{"formula": "Nb2AlC MAX phase", "xc": "WC", "average DOS within approximately ±0.4 eV of the Fermi level [states/eV per atom]": 0.379}
{"formula": "rubidium technetium fluoride Rb2TcF6", "sg": "No. 164", "case": "neutral missing Rb atom (v_Rb), 27-atom host supercell", "xc": "PBEsol", "remark": "doubtful: the average over energy may be far from the value at the Fermi level itself, and can even change the other way", "average DOS within approximately ±0.4 eV of the Fermi level [states/eV per atom]": 0.962}
{"formula": "PdNiAuIn2", "sg": "P3m1", "case": "neutral Pd-on-In antisite (next to 3 Au and 6 Pd), 30-atom cell", "xc": "PBEsol+DMFT", "largest persistent d-electron local moment in the paramagnet [μB]": 0.080, "largest instantaneous d-electron local moment [μB]": 0.973}
{"formula": "manganese zirconium germanide Mn2ZrGe2", "sg": "No. 139", "case": "(100) slab, 5.6-Å-thick slab", "xc": "HSE06", "remark": "doubtful: it includes the strain energy of another functional's geometry", "surface energy γ [J/m²]": 1.28}
{"formula": "MgCdSTe", "sg": "No. 160", "case": "(11-20) slab, 6.5-Å-thick slab", "xc": "r2SCAN+D3(BJ)-ATM", "theoretical bandgap energy [eV]": 2.31}
{"formula": "RuTlOCl4", "sg": "C2/m", "case": "sheet, 2 layers", "xc": "r2SCAN+rVV10", "average DOS within approximately ±0.2 eV of the Fermi level [states/eV per atom]": 0.390}
{"formula": "dicobalt germanide (Co2Ge)", "sg": "No. 129", "case": "neutral Ge-on-Co antisite (Ge_Co) (9-fold site), Co-rich case, periodic cell with 24 atoms", "xc": "PET-OMat-S (machine-learned potential)", "E_form [eV]": 0.71}
{"formula": "niobium indium gallium boride Nb4InGaB2", "sg": "No. 187", "xc": "r2SCAN", "average DOS within approximately ±0.4 eV of the Fermi level [states/eV per atom]": 0.312}
{"formula": "intermetallic ZrTa2Ir2Ga2", "sg": "No. 166", "xc": "HSE06", "remark": "doubtful: it includes the strain energy of another functional's geometry", "formation energy from the elements [eV per atom]": -0.70}
{"formula": "GeP", "sg": "R3m", "case": "sheet, 1 layer", "xc": "r2SCAN+D3(BJ)", "cleaving energy [J/m²]": 0.31}
{"formula": "CaAl3Ge", "sg": "P1", "xc": "r2SCAN-L", "average DOS within approximately ±0.4 eV of the Fermi level [states/eV per atom]": 0.380}
{"formula": "palladium gallium oxide PdGaO2", "sg": "No. 166", "case": "(11-20) slab, 13.2-Å-thick slab", "xc": "PBEsol", "surface energy γ [J/m²]": 1.33}
{"formula": "zircon-type bismuth vanadate", "case": "Bi-site Cd (Cd_Bi), 1-in-6 replacement", "xc": "r2SCAN", "theoretical largest gap near E_F [eV]": 2.583, "theoretical energy gap between occupied and unoccupied states [eV]": 0.000}
{"formula": "LiYB4H16", "sg": "No. 111", "case": "neutral missing H atom (v_H) (site 1 of 3), 44-atom host supercell, chemical potentials taken from the elemental phases", "xc": "rev-vdW-DF2", "E_form [eV]": 1.92}
{"formula": "MnCo2Al", "sg": "Fm-3m", "case": "Ga substituting for Mn, 1 in 8", "xc": "BEEF-vdW", "average DOS within approximately ±0.4 eV of the Fermi level [states/eV per atom]": 0.736, "spin polarization near E_F [%]": 47.61, "net spin magnetisation per cell [μB]": 28.49, "largest atomic spin magnetic moment [μB]": 2.739}
{"formula": "intermetallic ScTi2Ru3", "sg": "No. 123", "case": "neutral missing Ru atom (v_Ru) (next to 6 Ru and 8 Ti), 54-atom host supercell, chemical potentials taken from the elemental phases", "xc": "r2SCAN", "E_form [eV]": 2.92}
{"formula": "YZrGe", "case": "(100) film, about 8 Å thick (on the ordered crystal's own axes)", "xc": "r2SCAN", "vacuum work function [eV]": 3.45}
{"formula": "CuInS2", "case": "(010) film, about 8 Å thick (on the ordered crystal's own axes)", "xc": "HISS", "CBM depth below vacuum [eV]": 3.98}
{"formula": "tungsten digermanide (WGe2)", "sg": "No. 62", "xc": "BEEF-vdW", "remark": "doubtful: it includes the strain energy of another functional's geometry", "formation energy from the elements [eV per atom]": 0.11}
{"formula": "hafnium platinum sulfide HfPt3S8", "sg": "No. 12", "case": "two-dimensional (2D) nanosheet, thickness 1 layer", "xc": "r2SCAN+D3(BJ)", "cleaving energy [J/m²]": 0.36}
{"formula": "intermetallic BaPt2Ga2", "sg": "No. 129", "xc": "MACE-MPA-0 (machine-learned potential)", "frequency of the lowest Γ-point optical mode (negative values denote imaginary frequencies) [1/cm]": 37.39}
{"formula": "titanium tantalum vanadium oxide TiTaV2O6", "sg": "No. 146", "case": "neutral vanadium-on-Ti antisite, 40-atom host supercell", "xc": "PBEsol", "average DOS within approximately ±0.4 eV of the Fermi level [states/eV per atom]": 0.476, "spin polarization near E_F [%]": 33.40, "net spin magnetisation per cell [μB]": 15.2, "largest atomic spin magnetic moment [μB]": 1.398}
{"formula": "scandium titanium tin nitride ScTiSnN", "sg": "No. 186", "xc": "r2SCAN+SOC", "remark": "doubtful: it includes the strain energy of another functional's geometry", "formation energy from the elements [eV per atom]": -1.28}
{"formula": "Ni5Zn2As", "sg": "I4/mmm", "case": "(100) surface, 9.0 Å film", "xc": "r2SCAN+rVV10", "surface energy γ [J/m²]": 2.10}
{"formula": "intermetallic Hf2IrAl3", "sg": "No. 194", "case": "(10-10) slab, 9.0-Å-thick slab", "xc": "N12", "remark": "doubtful: it includes the strain energy of another functional's geometry", "surface energy γ [J/m²]": 1.95}
{"formula": "ScOBr", "case": "neutral O vacancy in a sheet, 24-atom cell, from the pure elements", "xc": "PBEsol", "E_form [eV]": 6.53}
{"formula": "1T-tantalum disulfide", "sg": "No. 164", "xc": "BLYP+SOC", "average DOS within approximately ±0.4 eV of the Fermi level [states/eV per atom]": 0.482}
{"formula": "cesium bismuth nitride CsBiN", "sg": "No. 12", "case": "N-site As (As_N), 1-in-8 replacement", "xc": "PET-OMAD-S (machine-learned potential)", "substitution energy [eV]": 1.52}
{"formula": "chromium titanium zirconium nitride Cr2TiZr2N5", "sg": "No. 160", "xc": "PBEsol", "remark": "not the ground state", "average DOS within approximately ±0.4 eV of the Fermi level [states/eV per atom]": 0.339, "spin polarization near E_F [%]": -15.70, "largest atomic spin magnetic moment [μB]": 1.902}
{"formula": "Cd3B2O6", "sg": "No. 2", "case": "neutral missing O atom (v_O) (site 2 of 6), 44-atom host supercell, chemical potentials taken from the elemental phases", "xc": "PBEsol", "E_form [eV]": 4.62}
{"formula": "intermetallic Y2IrNi", "sg": "No. 225", "case": "neutral missing Ir atom (v_Ir), 32-atom host supercell, chemical potentials taken from the elemental phases", "xc": "PET-OMat-S (machine-learned potential)", "E_form [eV]": 1.95}
{"formula": "Y8Sb3PTe4", "sg": "R-3m", "case": "neutral Te vacancy (site 1 of 2), 32-atom cell, from the pure elements", "xc": "SevenNet-0 (machine-learned potential)", "E_form [eV]": 3.53}